Ti3CN2 [Immm], (001) surface, 4.5 Å film by DFT (PBE) -> surface energy σ 2.8 J/m²
MgSSeZn [R3m, rhombohedral], (11-20) face, 6.0 Å thick by DFT (PBE) -> surface energy σ 0.4 J/m²
potassium lutetium tetrafluoride [R-3m, rhombohedral], (11-20) face, 7.7 Å thick by MACE-MPA-0 (machine-learned potential) -> surface energy σ 0.4 J/m²
CoFeSi4 [R-3m, rhombohedral], (11-20) face, 3.8 Å thick by DFT (PBE) (remark: doubtful) -> surface energy σ 1.5 J/m²
BiGaO3 [C2/m, monoclinic], (001) face, 6.9 Å thick by MACE-MPA-0+D3(BJ) (machine-learned potential) -> surface energy σ 0.7 J/m²
hcp copper, (10-10) face, 10.9 Å thick by SevenNet-l3i5 (machine-learned potential) -> surface energy σ 1.5 J/m²; vs experiment: Cu (Fm-3m): mean surface energy 1.75 J/m² (in ultra high vacuum or helium)
LiPt [P-6m2, hexagonal], (11-20) face, 8.3 Å thick by DFT (PBEsol) (remark: doubtful: it includes the strain energy of another functional's geometry) -> surface energy σ 1.7 J/m²
Mo2Re [Fmmm, orthorhombic], (100) face, 6.2 Å thick by PET-OMAD-S (machine-learned potential) -> surface energy σ 3.4 J/m²